First-principles data

PBEsol+SOC run on Co4HfV3 intermetallic [No. 229] (remark: doubtful: it includes the strain energy of another functional's geometry) finished: energy of mixing from CoV and CoHf in the Pm-3m structure = 59.61 meV/atom
TPSS run on Co4Hf3V intermetallic [No. 229] (remark: doubtful: it includes the strain energy of another functional's geometry) finished: energy of mixing from CoV and CoHf in the Pm-3m structure = 35.05 meV/atom